rev-vdW-DF2//r²SCAN+rVV10 gives the reaction O-H* + Ru(chd)(CO)3 → O-Ru(CO)3(chd·H)* (Ru(chd)(CO)3 = tricarbonyl(1,3-cyclohexadiene)ruthenium) at a full inhibitor layer of acetic acid (bound by AcOH + OH* → C2H3O2* + H2O; 0.7 per nm²) on methylated amorphous SiO2 (a model of SiOCH), with 2.8 Si-CH3 and 1.4 OH per nm² (1.45 nm² cell) (remark: not checked against measurements; one patch of a glass that a learned potential made; the slab may have a lower form) a reaction energy before product desorption, relative to the separated reactants of 1.93 eV. r2SCAN gives an O atom (bonded to 1 In and 2 Ga; 3.32 Å from the defect) at an O vacancy (charge +2; the missing O was bonded to 3 In; nearest metals In at 2.3 Å, In at 2.5 Å, In at 2.7 Å, In at 3.2 Å and Ga at 3.5 Å) in amorphous InGaZnO4 (cooled at 270 K/ps) (remark: such values missed their lab check; a learned potential made the glass) a C_Q(¹⁷O) of 6.73 MHz and an asymmetry ηQ of the quadrupole coupling tensor of 0.49. LC-ωPBE-D3(BJ)/SMD//B3LYP-D4 predicts that the aqueous oxidation of the Ge-Si bond of Ge(OH)2F-SiH3 (a cluster model of SiGe) by peracetic acid (3 further explicit waters, etchant at 1 mol/L, multistep oxidation) (remark: this method missed its lab check) has a free energy of the pre-reaction complex with respect to the isolated reactants at 25 °C of 20.3 kJ/mol, a Gibbs free energy of the intermediate (adduct) relative to the separated reactants at 25 °C of 43.0 kJ/mol, a TS2 free energy at 25 °C referenced to infinitely separated reactants (Si-O bond making, Ge-Si and O-O bond breaking, H transfer) of 78.1 kJ/mol and a ΔG(separated reactants → product complex) at 25 °C of -420.7 kJ/mol. LDA gives wurtzite AlN co-doped with Mg (16.7% of cation sites) and Zr (16.7% of cation sites) ((0001) film at -1% biaxial strain, one quasi-random Al32Mg8Zr8N48 cell, single domain) (remark: not checked against measurements) a piezoelectric stress coefficient e33 of 2.28 C m⁻², a piezoelectric stress coefficient e31 of -0.77 C m⁻², a piezoelectric stress coefficient e15 of -0.42 C m⁻² and a substrate-clamped piezoelectric coefficient (e31,f) of -1.98 C m⁻². RPBE//rev-vdW-DF2 gives SiF3 surface species on an MoSi2(112) slab (tetragonal, Si-terminated) (remark: the same calculation in rev-vdW-DF2 missed its lab check) a formation energy E_f with respect to gaseous HF, SiH4 and H2 of -3.95 eV. r²SCAN on r²SCAN+rVV10 geometries predicts that a surface Mo atom (bonded to 10 Mo, and to Cl of the adsorbate; level with the adsorbate-free surface's top heavy atom; one of 6 alike) beside reacted SiHCl3 (split into SiH (on Mo) and 3 × Cl (on Mo)) on clean Mo(110) (coverage 0.89 per nm²) (remark: other products may be lower) has a Bader effective charge of molybdenum in the ground state of 0.15 e, a final-state Bader charge of Mo, including the core-hole charge of -0.28 e and a CLS_max − CLS_min for Mo 3d5/2 over like atoms (initial state) of 0.09 eV. RPBE predicts that Zr vacancy in Zr2Si in I4/mcm (remark: the same calculation in r2SCAN missed its lab check on diffusion in compounds) has an effective energy of formation of the defect at 300 °C, stoichiometric crystal of 3.53 eV. r2SCAN gives an interface-adjacent O vacancy in the SiO2/4H-SiC(11-20) heterostructure (1.7 Å into the amorphous SiO2 from interface 2, at a site bonded to 2 Si) (remark: one site in one model; the defect moves or rebonds away from this site; the same calculation in HSE06 missed its lab check) a thermodynamic charge-state transition energy (+2/0) measured from the valence band top of 4H-SiC of 0.67 eV. r²SCAN ΔSCF on HSE06 geometries gives an Al atom (bonded to 4 O at 1.74 to 1.77 Å; 5.4 Å into the amorphous Al2O3 from the interface) in a stack of amorphous Al2O3 on amorphous SiO2 (remark: atoms' shifts narrowly missed their lab check; one small model of the interface; the frozen core made Al's shifts 12% off in test molecules) an Al 2p binding energy shift relative to the average inside the amorphous Al2O3 of -0.62 eV. r²SCAN + T-matrix and Boltzmann transport predicts that a vacancy on O's site in wurtzite BeO in P63mc (charge +2, no free-carrier scattering, 1e20 defects/cm³, 300 K, relaxation-time approximation) (remark: this method missed its lab check on dopants that give free carriers; the defect's scattering is probably a little low; a lower structure may have been missed; this charge state may not be the stable one) has a cut-off frequency below which phonon modes account for 50% of the lattice heat conduction of 6.7 THz and a Λph at 50% cumulative κph of 64 nm. rev-vdW-DF2 gives the reaction Ti(N(CH3)2)N* → TiN* + N(CH3)2* on N/Ti-terminated TiN(100) (remark: this method puts whole depositions too far uphill) a reaction energy relative to isolated adsorbed species, without coadsorbate interactions of 1.31 eV. PBEsol predicts that the band of the antisymmetric N-H stretch of hydrogen-bonded NH2 bonded to Si (the higher in wavenumber of 2 such; one mode per cell) at the reacting site after the step N-MoF5* + N2H4 → N-MoF4(NHNH2)* + HF (earlier: MoF6 binds at N-H and loses F as HF; one surface proton had also moved) on β-Si3N4(0001) with 6.0 NH2 and 6.0 NH per nm² (1.5 nm² cell) (remark: such values missed their lab check in r2SCAN+rVV10; the product may have lower forms) has a harmonic vibrational wavenumber ν̃ of 3545 cm^-1.